DFT results

* Hf₀.₅Zr₀.₅O₂:Sc (Pca2₁, 6.25% cation-site substitution, 1.56% of O sites vacant for charge balance), clamped to the polar phase's (001) plane at 0% biaxial strain, in its own lowest orientation, one quasi-random Hf15Zr15Sc2O63 cell: r2SCAN+rVV10 average Bader charge per Sc atom 2.12 e, average Bader charge per Hf atom 2.73 e, average Bader charge per Zr atom 2.69 e, average Bader charge per O atom -1.36 e
* tetragonal (P42/nmc) HfO2 with Sc on 6.25% of the cation sites, compensating vacancies on 1.56% of the O sites and uncompensated vacancies on 3.12% of the O sites, stress-free, one quasi-random Hf30Sc2O61 cell: r2SCAN+rVV10 (remark: the tetragonal cell is distorted, and is tetragonal only on average) average Bader charge per Sc atom 1.98 e, average Bader charge per Hf atom 2.66 e, average Bader charge per O atom -1.37 e
* t-ZrO₂:Sc (P42/nmc) with 6.25% Sc on the cation sublattice and 1.56% charge-compensating V_O on the O sublattice, clamped to the polar phase's (111) plane at -3% biaxial strain, in its own lowest orientation, one quasi-random Zr30Sc2O63 cell: r2SCAN+rVV10 (remark: the tetragonal cell is distorted, and is tetragonal only on average) average Bader charge per Sc atom 2.12 e, average Bader charge per Zr atom 2.68 e, average Bader charge per O atom -1.35 e